{"compound": "ScAl₂InN₄", "space_group": "#47", "method": "LDA", "remark": "doubtful: the cell and its end members may not have kept one structure", "energy relative to the composition-weighted average of Sc₃InN₄ and Al₃InN₄ in their Pmmm forms [meV per atom]": 119.6}
{"compound": "cubic ScN", "system": "neutral scandium-site vacancy, N-rich case, periodic cell with 32 atoms", "method": "GGA-PBE", "formation energy [eV]": 5.30}
{"compound": "(0 0 1) MnSe₂ surface", "space_group": "#205", "system": "8.7 Å thick film", "method": "r²SCAN", "remark": "not the ground state", "electron work function [eV]": 4.79}
{"compound": "NaMo3Se3", "space_group": "P63/m", "system": "(0001) surface, 6.7 Å film", "method": "PW91", "electron work function [eV]": 3.98}
{"compound": "AlB₃P₄", "space_group": "#215", "method": "LDA", "average volume per atom [Å³/atom]": 13.4}
{"compound": "CoNi2Si6", "space_group": "I4/mmm", "system": "(100) surface, 7.6 Å film", "method": "GGA-PBE", "specific surface energy [J m⁻²]": 1.36}
{"compound": "HfZrSiGeO₈", "space_group": "#6", "method": "GGA-PBE", "energy relative to the composition-weighted average of HfZrSi₂O₈ and HfZrGe₂O₈ in their Pm forms [meV per atom]": 12.33}
{"compound": "InScN₂", "space_group": "#59", "method": "LDA", "direction-averaged hole mass m_h (harmonic mean) [m_e]": 0.563, "G_VRH [GPa]": 120.7, "E_VRH [GPa]": 303.6, "max. Γ phonon freq. (computed cell) [cm^-1]": 581.7, "Poisson's ratio (Hill)": 0.257, "longitudinal wave velocity of the polycrystalline aggregate [km/s]": 7.413}
{"compound": "InN", "space_group": "#216", "system": "sulfur at the nitrogen position, 1 of 16 replaced", "method": "LDA", "remark": "doubtful: it includes the strain energy of another functional's geometry", "substitution energy E_sub [eV]": -0.38}
{"compound": "(0001) AuCu₃O₂ surface", "space_group": "#166", "system": "8.7 Å thick film", "method": "GGA-PBEsol", "electron affinity χ [eV]": 5.05}
{"compound": "Mo", "system": "slab cut parallel to the (111) plane, about 8 Å thick, with tungsten in place of the outermost molybdenum", "method": "AM05", "electron work function [eV]": 4.13}
{"compound": "Li₂FeCl₄", "space_group": "#65", "system": "neutral lithium-site vacancy, 28-atom supercell", "method": "GGA-PBE", "remark": "doubtful", "density of electronic states g(E) within roughly 0.4 eV on either side of the Fermi level [states/eV per atom]": 0.330, "degree of spin polarisation around E_F [%]": -99.93}